Calculated properties

Within r2SCAN+rVV10, pseudomorphic Re on bare ZrN(100) (remark: this method missed its lab check on wetting) is found to have a wetting energy per atom for monolayer 1 (relative to unstrained bulk metal, negative if wetting is favorable) of 2.84 eV, an incremental formation energy per atom of layer 2 vs. unstrained bulk metal of -1.02 eV, an incremental formation energy per atom of layer 3 vs. unstrained bulk metal of 0.53 eV, an areal energy cost of depositing the first monolayer from the bulk metal (negative if favorable) of 4.34 J/m² and an Eb(1 ML) = (E_slab + N E_atom − EML/slab)/N of 5.12 eV. Within PBEsol ΔSCF on r2SCAN+rVV10 geometries, a Ti atom (bonded to 4 I, and to N of the surface) of intact adsorbed TiI4 on β-Si3N4(0001) with 6.0 NH2 and 6.0 NH per nm² (coverage 0.67 per nm²) (remark: not checked against measurements; a bond of the surface opens; less sure, as electrons probably drifted into a level that the hole pulls down; less sure for a transition metal in a compound) is found to have a core-level Ti 2p3/2 binding-energy shift (relative to Ti bonded to 4 I in gaseous titanium tetraiodide) of -3.01 eV.